r2SCAN run on Mo at the Ir Σ3 (112)[1-10] symmetric tilt GB (fcc), one solute atom per 0.72 nm² (remark: this method missed its lab check) finished: segregation energy from a substitutional site in bulk Ir (negative if bound) (most stable site) = 0.10 eV